r2SCAN with a full core hole run on amorphous In-Ga-Zn oxide (In:Ga:Zn = 2:1:2), O atom (neighbours Ga at 1.91 Å (which has 3 O), Ga at 1.98 Å (5 O), Zn at 2.03 Å (4 O), In at 2.29 Å (6 O); 2.97 Å from the defect) at an O vacancy (charge 0; the missing O was bonded to 1 In, 1 Ga and 1 Zn; nearest metals Ga at 1.6 Å, In at 1.6 Å, Zn at 2.0 Å, In at 3.3 Å and Zn at 3.4 Å), 1 eV broadening, energy scale calibrated to ZnO's measured peak (remark: such values missed their lab check; a learned potential made the glass) finished: oxygen K-edge photoabsorption onset (defined by σ reaching 0.25 Mb) = 532.10 eV, O K-edge absorption centroid position in the 528–548 eV window = 538.95 eV, O K-edge XAS peak position (1st of 2 peaks) = 533.8 eV, position of the 2nd of 2 oxygen K-edge absorption peaks = 540.5 eV